Calculated properties

Ti3AlN [Cmcm, No. 63] was studied in r2SCAN, where its density ρ equals 4.44 g/cm3, its energy above the convex hull of competing phases equals -26 meV/atom, its atomization energy per atom equals 5.57 eV per atom and its DOS(E_F) equals 0.55 per eV per atom.
Within r2SCAN, gamma-CuI [F-43m, No. 216] is found to have a density ρ of 5.79 g/cm3, an energy above the convex hull of competing phases of 22 meV/atom and an atomization energy per atom of 2.77 eV per atom. When it is measured, the density is 5.63 g/cm³ (marshite) and the cohesive energy is 2.66 eV per atom (heats of formation).
the (0001) BaSb2O6 surface [P-31m, No. 162] was studied in G0W0 from r²SCAN, with the vacuum from r²SCAN (remark: about 2.7 eV more on a face of like energy), where its G0W0 ionization potential equals 6.30 eV and its EA (G0W0) equals 0.65 eV.
diamond-cubic Ge [Fd-3m, No. 227] was studied in r²SCAN+rVV10, where its shear modulus equals 56 GPa and its E-modulus equals 133 GPa. When it is measured, the shear modulus is 56.4 GPa (treated as isotropic solid) and the Young's modulus is 132 GPa.